Sr<sub>6</sub>AgIn (C2/m, monoclinic), neutral In<sub>i</sub> defect, supercell of 32 atoms by r2SCAN+SOC -> N(E) within ~0.4 eV of E<sub>F</sub> 0.880 states/eV per atom
LiWF<sub>6</sub> (Fm-3m, cubic), Cl<sub>F</sub> defect, 1 out of 24 by HSE06 -> N(E) within ~0.4 eV of E<sub>F</sub> 0.352 states/eV per atom
YZnGa<sub>2</sub> (P4/mmm, tetragonal), neutral Zn<sub>Ga</sub> defect, supercell of 32 atoms by r2SCAN+rVV10 -> N(E) within ~0.4 eV of E<sub>F</sub> 0.331 states/eV per atom
BaYMn<sub>4</sub>P<sub>4</sub> (P4/mmm, tetragonal), neutral V<sub>Mn</sub> defect, supercell of 40 atoms by PBEsol -> N(E) within ~0.4 eV of E<sub>F</sub> 0.714 states/eV per atom, spin polarization ratio near the Fermi energy -18.70 %, net spin magnetic moment per cell 20.21 μB, largest on-site spin moment 1.784 μB